formula & space group & functional & E_f [eV per atom] & expt. \\
\hline
Gd2ReC2 & Pnma & r2SCAN+rVV10 & -0.48 & - \\
MgZr3C2 & P6_3/mmc, hexagonal & DFT-r2SCAN & -0.72 & - \\
Sc3CrO6 & R-3 & DFT-r2SCAN & -3.51 & - \\
Mo3Al2GeSi3 & I4mm, tetragonal & r2SCAN+rVV10 & -0.33 & - \\
Li2Ca2Ge5O13 & P-1, triclinic & DFT-r2SCAN & -2.20 & - \\
LiZr3In4 & I4/mmm, tetragonal & r2SCAN+rVV10 & -0.41 & - \\
Li2Cd2O3 & R-3m, rhombohedral & DFT-r2SCAN & -1.57 & - \\
GeSiSe3 & P2_1/c, monoclinic & r2SCAN+D4 & -0.36 & - \\
Gd2W4O15 & P2_1/c, monoclinic & DFT-r2SCAN & -2.71 & - \\
Ti9GeO20 & C2/m & DFT-r2SCAN & -3.15 & - \\
Ga2GeO4 & Ama2, orthorhombic & DFT-r2SCAN & -1.76 & - \\
InF3 & R-3c & DFT-r2SCAN & -2.80 & formation enthalpy = -1189.9 kJ/mol (298 K) \\
Os2Be2Al & P4/mbm, tetragonal & OFR2 & -0.35 & - \\
Cu2Mg(PO4)2 & P-1, triclinic & r2SCAN+U & -2.14 & - \\
ZnZrCl6 & P-31c, trigonal & r2SCAN+rVV10 & -1.88 & - \\
SmAg2Ge2 & I4/mmm, tetragonal & DFT-r2SCAN & -0.45 & - \\